formula; symmetry; functional; electron effective mass [m0]
SnGe2SiO8; Cmm2; DFT (PBEsol); 0.25